DFT results

At the r2SCAN level, Ti3NiAl3Si2 (space group P-62m, no. 189) shows a reflectance (450 nm) of 49 %, a reflectance (550 nm) of 48 %, a reflectance (633 nm) of 49 % and a reflectance (650 nm) of 48 %.
At the r2SCAN level, AgAuAl (space group Cmcm, no. 63) shows a reflectance (450 nm) of 67 %, a reflectance (550 nm) of 67 %, a reflectance (633 nm) of 67 % and a reflectance (650 nm) of 67 %.
According to r2SCAN, Ba2Pt4Ga3Sn (space group P-4m2, no. 115) has a reflectance (450 nm) of 44 %, a reflectance (550 nm) of 66 %, a reflectance (633 nm) of 67 % and a reflectance (650 nm) of 67 %.
At the r2SCAN level, BaCu2Sn2 (space group P4/nmm, no. 129) shows a reflectance (450 nm) of 42 %, a reflectance (550 nm) of 40 %, a reflectance (633 nm) of 55 % and a reflectance (650 nm) of 57 %.